Compound, System, Functional, Potential energy change ΔV at 8.89 fs along the trajectory [eV], Potential energy change ΔV at 19.31 fs along the trajectory [eV], Potential energy change ΔV at 31.59 fs along the trajectory [eV], Potential energy change ΔV at 45.98 fs along the trajectory [eV], Potential energy change ΔV at 65.74 fs along the trajectory [eV], Potential energy change ΔV at 92.46 fs along the trajectory [eV]
S/Mo(110) at a coverage of 14.3 atoms/nm², "recoil ejection of S from the surface, kick along the outward normal to the S atom, which has 1 S-Mo bond to the surface and is outermost, 0.84 nm² cell at 0 K, one trajectory after a recoil of 6.231 eV", r2SCAN molecular dynamics, 1.07, 2.39, 3.29, 3.95, 4.53, 4.98